Calculated properties

| compound | space group | case | method | remark | result |
|---|---|---|---|---|---|
| gas-phase ion-pair dissociation e⁻ + ZrCl(NH2)3 → Zr(NH2)3⁺ + Cl⁻ + e⁻ | - | - | r2SCAN-D4//ωB97X-D3(BJ) | not checked against measurements | 0 K thermochemical limit for the reaction 7.38 eV |
| the gas-phase dissociative ionization e⁻ + GeH2Me2 → GeH2Me⁺ + CH3 + 2 e⁻ | - | - | ωB97M-V//ωB97X-D3(BJ) | not checked against measurements | 0 K thermochemical limit for the reaction 10.59 eV |
| electron-impact ion-pair formation from gas-phase Mo(NH2) giving Mo⁺ + NH2⁻ | - | - | ωB97M-V//ωB97X-D3(BJ) | not checked against measurements; a structure keeps a stray imaginary mode | 0 K thermochemical limit for the reaction 9.00 eV |
| Cl-adsorbed PtSi(011) (Si termination, axis order b < a < c) | - | 1.58 nm² of surface per periodic cell | r2SCAN+rVV10//rev-vdW-DF2 | not checked against measurements; the surface itself rearranges; lies above a mixture of thinner and denser layers in rev-vdW-DF2 | average formation energy per adsorbate at a coverage of 8.9 nm⁻², relative to gas-phase Cl2 -1.99 eV |
| AgAuCd2 | Fm-3m | r2SCAN-relaxed structure | LAK + Boltzmann transport with a constant mean free path | the same calculation in r2SCAN missed its lab check; the lattice has imaginary phonons at 295 K in one or more functionals | initial slope dρ_H/dB of the ordinary Hall resistivity at 295 K (negative if electron-like) 0.556 ×10⁻¹⁰ m³/C |
| Cu2O(100) with 5.6 bridging OH per nm² (a model of copper's native oxide) | - | reaction [C4H9O3P]H* + HfCl4 → [C4H9O3P]HfCl3* + HCl at a full inhibitor layer of butylphosphonic acid (bound by BuPO3H2 + OH* → PC4H10O3* + H2O; 5.6 per nm²), less one molecule per cell,, 1.43 nm² cell, gas at 10 Pa | transition-state theory on optB88-vdW//r2SCAN+rVV10 | not checked against measurements; from a constrained structure, not a true saddle; the reference layer relaxed to a lower form; with estimated vibrations | log10 k_fwd (k_fwd in s⁻¹, adsorbed reactant) at 250 °C -2.4 |
| the reaction CH3C(O)2CHC(CH3)O* → acac* + O* on Mo(110) | - | acac: acetylacetonate | harmonic transition-state theory on rev-vdW-DF2 | this method missed its lab check on barriers | log10 of the forward rate constant in s⁻¹ at 200 °C 12.7; log10 of the forward rate constant in s⁻¹ at 300 °C 12.8; log10 of the forward rate constant in s⁻¹ at 400 °C 12.8; common logarithm of the rate constant of the back reaction in s⁻¹ per site, at 300 °C and unit coverages 0.3 |
| the gas-phase ion-pair formation e⁻ + SbOCl → SbCl⁺ + O⁻ + e⁻ | - | - | PBE0-D3(BJ)//ωB97X-D3(BJ) | not checked against measurements | 0 K thermochemical limit for the reaction 11.32 eV |
| gas-phase reaction HfCpCl3 + SiH(OSiH3)3 → HfHCl3 + Si(OSiH3)3(cyclo[CHCHCHCHCH]) | - | second reactant: a molecular model of a hydride; surface modeled: silica | PBE0-D3(BJ)//ωB97X-D3(BJ) | not checked against measurements | ΔHr(T = 298 K) 178.3 kJ mol⁻¹ |
| 4H-silicon carbide | - | point defect Zn_Si, 4H polytype, charge -1, spin 1/2, on the hexagonal site of Si, about Cs symmetry, nucleus: Si with 4 C at 1.85 to 1.89 Å, 1.85 Å from the atom with the most spin | HSE06 | the isotropic part lacks core polarization | ²⁹Si principal hyperfine coupling constant (smallest in magnitude) 23.0 MHz; ²⁹Si principal hyperfine coupling constant (intermediate in magnitude) 23.4 MHz; ²⁹Si A-tensor eigenvalue of greatest magnitude 24.2 MHz |
| Pca2_1 HfO2 (110) slab in vacuum (8 cation layers) | - | c as the polar axis, 3 O removed from each side per 36 Å² cell, 2 F added for every O removed | r2SCAN+rVV10 | not checked against measurements; it may have no barrier to the lower form; only metastable | mean QTAIM charge of the cations in cation plane 1 from the surface (top and bottom averaged) 2.72 e; mean QTAIM charge of the cations in cation plane 2 from the surface (top and bottom averaged) 2.70 e; mean QTAIM charge of the cations in cation plane 3 from the surface (top and bottom averaged) 2.68 e; mean QTAIM charge of the cations in cation plane 4 from the surface (top and bottom averaged) 2.66 e |
| InGaZnO4 | P2/m | Re on Ga's site, with its cations ordered, net spin 0 μB at charge +4 and 1 μB at charge +3 | HSE06 + one-dimensional multiphonon theory | from an extrapolated curve; other routes probably dominate; such values missed their lab check badly, and real capture can be far faster | electron capture cross-section σn at 300 K via direct multiphonon emission, defect charge q = +4 before capture 1.2e-20 cm²; electron capture cross-section σn at 150 K via direct multiphonon emission, defect charge q = +4 before capture 1.1e-21 cm²; electron capture cross-section σn at 450 K via direct multiphonon emission, defect charge q = +4 before capture 1.2e-19 cm²; Cn (300 K, direct multiphonon capture, defect charge q = +4 before capture) 2.9e-13 cm³/s; activation energy of the electron capture cross-section near 300 K, charge state +4 0.13 eV |
| elementary step cyclo-C5* → CCCCC* on the Ir(211) surface | - | ring-C5: a ring of bare carbon atoms | optB88-vdW//rev-vdW-DF2 | the same calculation in rev-vdW-DF2 missed its lab check | reaction barrier measured from the adsorbed reactant 0.68 eV |
| amorphous In-Zn-O with In:Zn = 1:5 | - | In atom (neighbours O at 2.11, 2.17, 2.23 and 2.30 Å; H at 1.74 Å; nearest metal Zn at 3.05 Å; 1.74 Å from the defect) at an O vacancy holding two H (charge 0; as two H on metals; the missing O was bonded to 3 In; nearest metals In at 2.0 Å, In at 2.3 Å, In at 2.8 Å, Zn at 3.5 Å and Zn at 3.6 Å) | LAK ΔSCF on r2SCAN geometries | not checked against measurements; a learned potential made the glass | ΔBE(In 3d) relative to the In mean in the defect-free film 0.15 eV |
| gaseous Mn(CO)2⁻ | - | triplet, anion of: dicarbonylmanganese | ωB97M-V//ωB97X-D3(BJ) | the quintet is spin-contaminated, so the true gap may differ much; a ground state's spin is unsure; spin-contaminated | electronic spin-state splitting E_quintet − E_triplet -0.03 eV |
| surface step CuCl* + B* → Cu* + BCl* on a Cu(111) surface | - | - | r2SCAN+rVV10//rev-vdW-DF2 | the same calculation in rev-vdW-DF2 missed its lab check; the saddle is only one stage's, and another may be higher; a lower minimum lies just before the saddle; DFT didn't follow the whole path; the top lies below the separated reactants or products | activation barrier with respect to the separately adsorbed reactants -0.11 eV |
| gas-phase dissociative electron attachment e⁻ + SiH2(NHtBu) → SiH(NHtBu) + H⁻ | - | - | ωB97M-V//ωB97X-D3(BJ) | not checked against measurements | 0 K thermochemical limit for the reaction 1.26 eV |
| amorphous In-Ga-Zn-O (In:Ga:Zn = 1:3:2) | - | O atom (bonded to 2 In, 1 Ga and 1 Zn at 1.81 to 2.31 Å), no defects, quench #3 | LAK on r2SCAN geometries | such values missed their lab check; a learned potential made the glass; the sign means little, as η is near 1 | C_Q(¹⁷O) 3.06 MHz |
| aqueous cleavage of the Si-O bond of Si(C3H7)(OH)2-OSiH3 (a cluster model of a low-k film or a silane's monolayer) by water (helped by H3PO4) | - | 3 extra explicit H2O, [etchant] = 1 M, direct, adduct-free alternative to the lowest pathway found | ωB97M-V/C-PCM//B3LYP-D4 | this method missed its lab check | Gibbs free energy barrier at 25 °C (largest rise from the reactants or any preceding minimum) 107.8 kJ mol⁻¹ |
| standard-density a-SiO2 network prepared by the bond-switch technique | - | reaction Si-O + H2O → Si-OH + H-O of one molecule with one Si-O bond, single site chosen for a low-energy product: bond length 1.64 Å, Si under attack with 4 O neighbors, departing O with 2 Si neighbors and a bond angle of 143° | r2SCAN+rVV10 | not checked against measurements; the glass is a bond-switching model | pre-reaction complex (PRC) formation energy from the free gas molecule and the empty glass host -0.34 eV |
| PbZrO3 (PZO) | Pbam | point defect Na_Zr, using elemental reference phases for the atomic chemical potentials | r2SCAN with HSE06 band edges | not checked against measurements | energy of defect formation with the Fermi level at the gap centre 6.47 eV; defect charge state q (EF at midgap) -3 e |
| gaseous AlMe2(nPr)⁺ | - | doublet, cation of: dimethyl(propyl)aluminium | ωB97X-D3(BJ) | - | net Hirshfeld charge on the Al atom 0.65 e; Hirshfeld group charge of each methyl ligand -0.06 e; Hirshfeld charge on the propyl ligand 0.48 e; Hirshfeld spin on Al 0.13; Hirshfeld spin population on each methyl ligand 0.05; Hirshfeld spin population on the propyl ligand 0.77 |
| fourth transition state in the aqueous cleavage of the Si-N bond of Si(NH2)2(OH)-N(SiH3)2 (a cluster model of silicon nitride) by acid hydrolysis with H3O⁺ | - | 3 further explicit waters, etchant at 1 mol/L, associative path; at this point: 3 H transfers | ωB97M-V/SMD//B3LYP-D4 | - | Wiberg bond order between the central Si and the leaving N 0.54; intrinsic atomic orbital (IAO) charge on the Si center 1.75 e; charge of the departing N atom in the intrinsic atomic orbital basis -1.28 e |
| Ru (ruthenium) | P63/mmc | Al solute atom at the (0001) surface, Al replacing one surface-layer Ru atom every 8.1 Å along the foot of the close-packed, square-faceted A step, on unreconstructed vicinal (01-19) with alternating A and B steps an average of 10.5 Å apart | PBEsol | converged only to about 0.04 eV | ΔΦ relative to the clean surface -0.06 eV |